Simulation summary

(-111) facet of monoclinic HfO2 bearing 2.3 terminal and 2.3 bridging hydroxyl (OH) groups per square nanometer, reaction Hf(NMe2)4 → Hf(NMe2)3* + NMe2* (Hf(NMe2)4 = tetrakis(dimethylamido)hafnium) at a full inhibitor layer of aniline (bound by aniline + OH* → C6H6N* + H2O; 4.6 per nm²), less one molecule per cell,, surface cell area 1.31 nm² / optB88-vdW//r2SCAN+rVV10 (remark: not checked against measurements; from a constrained structure, not a true saddle) / transition-state energy (relative to the separated reactants): 3.34 eV / activation barrier (from the adsorbed state): 4.29 eV / shift of the transition-state energy by the inhibitor (inhibited less uninhibited surface, each at its best site): 5.43 eV